A neutral Zr-on-Hf antisite in Hf2Zr5NbN8 [P2/m] (32-atom cell) was studied in r2SCAN, where its density of states within about 0.4 eV of the Fermi level equals 0.309 states/eV per atom.